Simulation summary

TiWMoSi6 [Fmm2] by DFT-PBEsol => density of states within about 0.2 eV of the Fermi level 0.324 states/eV per atom
HgPbSe2 [P4mm], at 2 GPa by rVV10 (remark: doubtful) => density of states within about 0.2 eV of the Fermi level 0.330 states/eV per atom, mean Fermi velocity 6.623 10⁵ m/s
TiZr2TaSi4 [Pmm2] by DFT-PBE => density of states within about 0.2 eV of the Fermi level 0.570 states/eV per atom
Co5Pt2Cu [P3m1], +0.5% biaxial strain in the (0001) plane by DFT-PBEsol => density of states within about 0.2 eV of the Fermi level 0.895 states/eV per atom, spin polarisation near the Fermi level -61.58 %, largest spin moment on one atom 1.856 μB, mean in-plane stress, positive in tension 2.367 GPa
Rb2AuSbI6 [P4/mmm] by WC (remark: doubtful) => density of states within about 0.2 eV of the Fermi level 0.194 states/eV per atom
TiPt3Si4 [Pm], +3% biaxial strain in the (001) plane by DFT-PBEsol (remark: doubtful: the average over energy may be far from the value at the Fermi level itself, and can even change the other way) => density of states within about 0.2 eV of the Fermi level 0.569 states/eV per atom
FeCoPtNi [Pmm2], uniaxial strain ∥ [010]: +1.6%, transverse dimensions constant by vdW-DF-C09 => density of states within about 0.2 eV of the Fermi level 1.035 states/eV per atom, mean Fermi velocity 2.744 10⁵ m/s, spin polarisation near the Fermi level -62.02 %, largest spin moment on one atom 2.745 μB
HfTi3C3N [R3m], (0001) plane strained biaxially by -1.5% by DFT-PBEsol => density of states within about 0.2 eV of the Fermi level 0.185 states/eV per atom, energy relative to the unstrained cell 9.046 meV/atom, mean in-plane stress, positive in tension -9.378 GPa
TiNiCd [P-62m] by DFT (r2SCAN) => density of states within about 0.2 eV of the Fermi level 0.974 states/eV per atom
RuCoSi4 [R-3m], at 2.5 GPa by DFT-PBEsol => density of states within about 0.2 eV of the Fermi level 0.351 states/eV per atom
Ga2NP [R3m] by DFT-PBE => density of states within about 0.2 eV of the Fermi level 0.078 states/eV per atom
In2S2Se [P-3m1] by PBE+D3(BJ) => density of states within about 0.2 eV of the Fermi level 0.368 states/eV per atom
Ti2CSi [R-3m], at 2 GPa by DFT-PBEsol => density of states within about 0.2 eV of the Fermi level 0.461 states/eV per atom, mean Fermi velocity 3.963 10⁵ m/s
magnesium germanium nitride [P-6m2] by r2SCAN+D3(BJ) (remark: doubtful) => density of states within about 0.2 eV of the Fermi level 0.038 states/eV per atom
AgIn [P-3m1], (0001) plane strained biaxially by +3%, remaining dimensions unchanged by AM05 (remark: doubtful: the k-mesh, or the interpolation on it, may be too coarse) => density of states within about 0.2 eV of the Fermi level 0.405 states/eV per atom, mean Fermi velocity 8.819 10⁵ m/s
VBGe2 [R3m] by DFT-PBEsol => density of states within about 0.2 eV of the Fermi level 0.426 states/eV per atom, mean Fermi velocity 5.129 10⁵ m/s